First-principles data

We ran r²SCAN+rVV10 on a tetragonal TiH2(101)/α-Al(100) stack, fit 3 and found that its work of separation is 1.92 J m⁻², its closest atomic contact across the interface is 1.88 Å and its V_CPD is -0.306 eV.
We ran r²SCAN+rVV10 on a cubic Ba3SnO(110)/hexagonal WC(11-20) stack and found that its work of separation is 1.52 J m⁻², its closest atomic contact across the interface is 2.55 Å and its V_CPD is -3.09 eV.
When a rhombohedral GeSb2Te4(0001)/tetragonal NaMgAs(001) stack is calculated with r²SCAN+rVV10, the work of separation is 0.332 J m⁻², the closest atomic contact across the interface is 3.10 Å and the interface dipole Δ is 1.31 eV.
We ran r²SCAN+rVV10 with HSE06 band edges on rhombohedral Sb2Te3(0001) on a hexagonal CaP(10-10) substrate and found that its valence band offset of Sb2Te3 with respect to CaP is -0.208 eV and its conduction band offset of Sb2Te3 with respect to CaP is -1.02 eV.